Calculated properties

1. gas-phase reaction YI → Y + I: PBE0-D3(BJ) interatomic distance from yttrium to the iodine atom of the leaving ligand in the reactant 2.771 Å, total WMBO to the leaving ligand 1.19, relaxed force constant of the breaking bond 136 N/m, Bader charge of the leaving ligand in the reactant -0.68 e, electronic dissociation energy to unrelaxed fragments 385 kJ/mol